Calculated properties

BiCr2GeO8 (Cmmm) / r²SCAN+U / Ge 4s PDOS per atom integrated over occupied states: 0.6 / occupied Ge 4s band center relative to the Fermi level: -8.61 eV / Ge 4p PDOS per atom integrated over occupied states: 0.9 / occupied Ge 4p band center relative to the Fermi level: -5.64 eV / O 2p PDOS per atom integrated over occupied states: 4.9 / occupied O 2p band center relative to the Fermi level: -3.60 eV
Li5Ba2As3 (Cmc21) / r²SCAN / Ba 5p PDOS per atom integrated over occupied states: 6.0 / VBM-referenced center of mass of the occupied Ba 5p partial DOS: -13.36 eV / As 4s PDOS per atom integrated over occupied states: 1.7 / VBM-referenced center of mass of the occupied As 4s partial DOS: -9.36 eV / As 4p PDOS per atom integrated over occupied states: 4.9 / VBM-referenced center of mass of the occupied As 4p partial DOS: -1.35 eV
Ba2SnAs2 (P21/c) / r²SCAN+rVV10 / Ba 5p PDOS per atom integrated over occupied states: 6.0 / VBM-referenced center of mass of the occupied Ba 5p partial DOS: -13.28 eV / Sn 5s PDOS per atom integrated over occupied states: 1.5 / VBM-referenced center of mass of the occupied Sn 5s partial DOS: -7.25 eV / Sn 5p PDOS per atom integrated over occupied states: 2.7 / As 4s PDOS per atom integrated over occupied states: 1.7
Sn4Te3Se (Cmmm) / r²SCAN+rVV10 / Sn 5s PDOS per atom integrated over occupied states: 1.9 / occupied Sn 5s band center relative to the Fermi level: -6.66 eV / Sn 5p PDOS per atom integrated over occupied states: 1.9 / Te 5s PDOS per atom integrated over occupied states: 1.8 / occupied Te 5s band center relative to the Fermi level: -11.88 eV / Te 5p PDOS per atom integrated over occupied states: 4.3
La3RhCu2In3 (P-62m) / r²SCAN / Cu 3d PDOS per atom integrated over occupied states: 9.7 / occupied Cu 3d band center relative to the Fermi level: -3.16 eV / In 5s PDOS per atom integrated over occupied states: 1.1 / occupied In 5s band center relative to the Fermi level: -5.62 eV / In 5p PDOS per atom integrated over occupied states: 2.1 / occupied In 5p band center relative to the Fermi level: -2.13 eV
Fe(BF4)2 (C2/m) / r²SCAN+U+rVV10 / Fe 3d PDOS per atom integrated over occupied states: 6.1 / VBM-referenced center of mass of the occupied Fe 3d partial DOS: -3.16 eV / B 2p PDOS per atom integrated over occupied states: 0.8 / VBM-referenced center of mass of the occupied B 2p partial DOS: -7.25 eV / F 2p PDOS per atom integrated over occupied states: 5.5 / VBM-referenced center of mass of the occupied F 2p partial DOS: -5.03 eV
TaNb2Al2 (P4/mbm) / r²SCAN / Ta 5d PDOS per atom integrated over occupied states: 3.8 / occupied Ta 5d band center relative to the Fermi level: -1.69 eV / Nb 4d PDOS per atom integrated over occupied states: 4.4 / occupied Nb 4d band center relative to the Fermi level: -1.85 eV / Al 3p PDOS per atom integrated over occupied states: 2.2 / occupied Al 3p band center relative to the Fermi level: -2.65 eV
PdZrTe3 (P21/m) / r²SCAN+rVV10 / Pd 4d PDOS per atom integrated over occupied states: 9.3 / occupied Pd 4d band center relative to the Fermi level: -3.20 eV / Zr 4d PDOS per atom integrated over occupied states: 3.0 / occupied Zr 4d band center relative to the Fermi level: -2.32 eV / Te 5s PDOS per atom integrated over occupied states: 1.8 / occupied Te 5s band center relative to the Fermi level: -11.17 eV
HBO2 (P21/c) / r²SCAN+rVV10 / H 1s PDOS per atom integrated over occupied states: 0.4 / VBM-referenced center of mass of the occupied H 1s partial DOS: -6.61 eV / B 2p PDOS per atom integrated over occupied states: 1.1 / VBM-referenced center of mass of the occupied B 2p partial DOS: -4.64 eV / O 2p PDOS per atom integrated over occupied states: 4.9 / VBM-referenced center of mass of the occupied O 2p partial DOS: -2.99 eV
Na2Hg3S4 (Pbca) / r²SCAN / Hg 5d PDOS per atom integrated over occupied states: 9.9 / VBM-referenced center of mass of the occupied Hg 5d partial DOS: -6.35 eV / S 3p PDOS per atom integrated over occupied states: 5.1 / VBM-referenced center of mass of the occupied S 3p partial DOS: -1.88 eV
SrZn3Ti4O12 (Im-3) / r²SCAN / Zn 3d PDOS per atom integrated over occupied states: 9.9 / VBM-referenced center of mass of the occupied Zn 3d partial DOS: -4.85 eV / Ti 3d PDOS per atom integrated over occupied states: 2.0 / VBM-referenced center of mass of the occupied Ti 3d partial DOS: -3.44 eV / O 2p PDOS per atom integrated over occupied states: 5.0 / VBM-referenced center of mass of the occupied O 2p partial DOS: -2.65 eV
Ag4In5Ga2 (P-1) / r²SCAN / Ga 4s PDOS per atom integrated over occupied states: 1.3 / occupied Ga 4s band center relative to the Fermi level: -5.79 eV / Ga 4p PDOS per atom integrated over occupied states: 2.1 / occupied Ga 4p band center relative to the Fermi level: -3.65 eV
NpSn2S4 (Cmmm) / r²SCAN+rVV10 / S 3p PDOS per atom integrated over occupied states: 4.5 / occupied S 3p band center relative to the Fermi level: -3.30 eV
Zr3PSe3 (P21/m) / r²SCAN / Zr 4d PDOS per atom integrated over occupied states: 3.0 / P 3p PDOS per atom integrated over occupied states: 3.7 / occupied P 3p band center relative to the Fermi level: -4.52 eV / Se 4p PDOS per atom integrated over occupied states: 4.5 / occupied Se 4p band center relative to the Fermi level: -3.74 eV
C12H16Cl2N2Si (P-1) / r²SCAN+rVV10 / N 2p PDOS per atom integrated over occupied states: 3.4 / VBM-referenced center of mass of the occupied N 2p partial DOS: -4.80 eV / H 1s PDOS per atom integrated over occupied states: 0.7 / VBM-referenced center of mass of the occupied H 1s partial DOS: -4.51 eV / Si 3p PDOS per atom integrated over occupied states: 1.8 / VBM-referenced center of mass of the occupied Si 3p partial DOS: -3.28 eV
Sr2HfPd3Sb4 (P-4m2) / r²SCAN / Sb 5p PDOS per atom integrated over occupied states: 3.8 / occupied Sb 5p band center relative to the Fermi level: -3.56 eV